{"compound": "low-density non-crystalline InGaZnO4 (mass density 5.24 g/cm³)", "system": "Ga atom (bonded to 4 O at 1.81 to 1.88 Å), pristine, quenched model 5", "method": "DFT-r2SCAN", "remark": "such values missed their lab check; a learned potential made the glass", "⁷¹Ga C_Q [MHz]": -12.3, "EFG tensor asymmetry": 0.43}